r2SCAN+U gives Ni6Fe10O21 (P-3) a volume of 9.9 Å³/atom.
r2SCAN+rVV10 gives AlGeBi (P2/m, monoclinic) a volume of 26.2 Å³/atom.
r2SCAN meta-GGA predicts that Mo2Hf4La (Pm, monoclinic) has a volume of 22.9 Å³/atom.
r2SCAN meta-GGA gives W2NiC2 (Imm2) a volume of 10.5 Å³/atom.
r2SCAN meta-GGA gives NpThLiO6 (Pbcn, orthorhombic) a volume of 13.0 Å³/atom.
r2SCAN meta-GGA gives W4CrFePtCu (P4/nmm) a volume of 14.6 Å³/atom.
r2SCAN+rVV10 predicts that GeS4 (C2, monoclinic) has a volume of 25.0 Å³/atom.
r2SCAN meta-GGA predicts that WSc2 (P4/nmm, tetragonal) has a volume of 21.9 Å³/atom.
r2SCAN+rVV10 predicts that Cu2Se3 (Pnnm, orthorhombic) has a volume of 20.3 Å³/atom.
r2SCAN meta-GGA predicts that YMo4Fe8 (I4/mmm) has a volume of 14.2 Å³/atom.
r2SCAN+rVV10 predicts that NaReSiO6 (P2/c) has a volume of 13.0 Å³/atom.
r2SCAN meta-GGA gives Zr4HfC4 (P63/mmc, hexagonal) a volume of 14.5 Å³/atom.
r2SCAN+rVV10 gives Ga2FeS5 (P21, monoclinic) a volume of 17.8 Å³/atom.
r2SCAN meta-GGA gives Ag2SrSe2 (I41/amd, tetragonal) a volume of 26.5 Å³/atom.
r2SCAN meta-GGA predicts that Ga2SrBaSe5 (P21/c, monoclinic) has a volume of 28.6 Å³/atom.
r2SCAN meta-GGA predicts that CaB2H8 (C222, orthorhombic) has a volume of 8.0 Å³/atom.
r2SCAN meta-GGA gives ZnCu4O3 (C2, monoclinic) a volume of 12.6 Å³/atom.
r2SCAN meta-GGA predicts that MgB2C2 (Pnnm, orthorhombic) has a volume of 9.2 Å³/atom.
r2SCAN+rVV10 gives Cu2CSe3 (C2, monoclinic) a volume of 19.5 Å³/atom.
r2SCAN meta-GGA predicts that CaSr4Si2 (Pmc21, orthorhombic) has a volume of 35.2 Å³/atom.
r2SCAN meta-GGA gives Sc5Pd2Bi (I4/mcm) a volume of 21.5 Å³/atom.
r2SCAN+rVV10 predicts that C13Sb2H2Br6 (P-1, triclinic) has a volume of 17.4 Å³/atom.
r2SCAN+rVV10 predicts that MgAuInSe2 (P21/m) has a volume of 22.8 Å³/atom.
r2SCAN+rVV10 gives ZrSc2Y2P3 (P4/nmm, tetragonal) a volume of 22.2 Å³/atom.